DFT results

InGaZnO4 (amorphous), Ga atom (with a share of the trapped electrons; neighbours O at 1.88, 1.89 and 1.92 Å; nearest metal In at 2.74 Å; 1.74 Å from the defect) at an O vacancy (charge 0; the missing O was bonded to 1 In, 1 Ga and 2 Zn; nearest metals In at 1.7 Å, Ga at 1.7 Å, Zn at 2.4 Å, Zn at 2.8 Å and In at 3.6 Å) by r2SCAN ΔSCF (remark: not checked against measurements; a learned potential made the glass) → core-level Ga 2p binding-energy shift (relative to its element's mean in the defect-free film) -0.42 eV